compound, symmetry, case, theory, result
ordered Mg0.5Hg0.5Se0.75Te0.25, "P3m1, No. 156", (0001)-plane biaxial strain: +1%, AM05, "energy relative to the unstrained cell 1.349 meV/atom; mean in-plane stress, positive in tension 0.740 GPa"
Al2AsSb, P-4m2, -1% uniaxial strain along [110], MS2, "energy relative to the unstrained cell 0.561 meV/atom; uniaxial stress, positive in tension -0.678 GPa"